Experimentally, AgGaTe2 (chalcopyrite, I-42d) has a density of 6.05 g/cm³ (X-ray).
Q: What does DFT-r2SCAN give for AgGaTe2 (silver gallium telluride) (F-43m, cubic)?
A: The ρ is 5.751 g cm⁻³, the average nearest-neighbor distance is 2.672 Å and the lattice constant a is 12.60 Å.

Q: What does DFT-r2SCAN give for HfPt2P2 (P-3m1, trigonal)?
A: The ρ is 12.46 g cm⁻³, the average nearest-neighbor distance is 2.441 Å, the lattice constant a is 4.044 Å, the length of lattice vector c is 5.937 Å and the average distance from the Pt site to its 4 nearest neighbors is 2.392 Å.

Task: estimate the DFT-PBEsol result for LiSmS2 (R-3m, rhombohedral).
Answer: ρ 4.515 g cm⁻³, average nearest-neighbor distance 2.726 Å, lattice constant a 3.963 Å, length of lattice vector c 17.96 Å and average distance from the Li site to its 6 nearest neighbors 2.717 Å

Q: What does DFT-PBEsol give for SrAu2GeTe4 (I222)?
A: The ρ is 7.391 g cm⁻³, the average nearest-neighbor distance is 2.740 Å, the lattice constant a is 7.328 Å, the lattice parameter b is 7.697 Å, the length of lattice vector c is 8.481 Å and the average distance from the Te site to its 2 nearest neighbors is 2.640 Å.